DFT results

cubic diamond (carbon), complex formed by substitutional germanium and substitutional magnesium, charge +1, spin 1/2, about Cs symmetry, nucleus: Mg with 9 C at 1.83 to 2.12 Å and 1 Ge at 2.25 Å, part of the defect, 1.86 Å from the atom with the most spin by PBEsol on HSE06 geometries (remark: the isotropic part lacks core polarization) -> isotropic part of the ²⁵Mg hyperfine tensor 0.00 MHz, axial component b of the ²⁵Mg hyperfine tensor (A∥ = A_iso + 2b) -2.13 MHz